DFT results

According to PBEsol on r2SCAN geometries, the S recoil in WS2 (tungsten disulfide) (2H stacking, CN = 3 (W), 150-atom cell, 0 K, cell parameters from r2SCAN+rVV10, launched in the [-0.18 -0.82 1 0.12] direction, 50° off the nearest bond, miss distance 0.8 Å from the W atom 3.9 Å in front, one MD trajectory, 11.9 eV PKA) (remark: not checked against measurements) has a stored energy of the relaxed damage of 5.75 eV. At the HSE06 on r2SCAN geometries level, the N recoil in Si3N4 (silicon nitride) (beta-Si3N4, struck atom on a threefold rotation axis, 3 bonds to Si, box of 182 atoms at 0 K, initial kinetic energy 46.9 eV directed at approx. 3° to [10-10], 6° from the vector to a bonded atom, Si atom 1.7 Å ahead and 0.2 Å off the recoil line, single simulation) (remark: not checked against measurements) shows a stored energy of the relaxed damage of 8.45 eV. According to HSE06 on r2SCAN geometries, the Si recoil in SiC (silicon carbide) in P63mc (4H polytype, struck atom on one of the polytype's inequivalent sites, 4-fold coordinated by C, 192 atoms in the cell, 0 K, knock-on direction roughly 3° from [11-20], 37° away from a bond, line passing 0.2 Å from the Si atom 3.1 Å ahead, single 56.3 eV recoil trajectory) (remark: not checked against measurements) has a stored energy of the relaxed damage of 11.81 eV. At the PBEsol on r2SCAN geometries level, the F recoil in AlF3 (aluminum fluoride) (α-AlF3, 2-fold coordinated by Al, 176-atom supercell at 0 K, recoil along [-0.74 -0.26 1 0.58], 97° from the nearest bond direction, impact parameter 0.1 Å to the F atom 2.9 Å ahead, single trajectory at 24.8 eV recoil energy) (remark: not checked against measurements) shows a stored energy of the relaxed damage of 5.28 eV. At the RPBE on r2SCAN geometries level, the Sb recoil in Sb2Te3 (antimony telluride) (tetradymite, CN = 6 (Te), 140-atom cell, T = 0 K, r2SCAN+rVV10 cell parameters, knock-on direction ≈3° off [10-10] and 42° off the line to a bonded neighbour, straight path missing the Te atom 2.4 Å ahead by 2.1 Å, E_PKA = 9.95 eV, single trajectory) (remark: not checked against measurements) shows a stored energy of the relaxed damage of 1.15 eV. At the r2SCAN level, a recoiling Ga atom in GaP in F-43m (bonded to 4 P, 144-atom cell at 0 K, kicked along [-1 1 0.2], 43° from pointing at a bonded neighbour, on a line that passes 0.5 Å from the Ga atom 3.8 Å ahead, one trajectory after a recoil of 13.1 eV) (remark: not checked against measurements) shows a stored energy of the relaxed damage of 6.43 eV.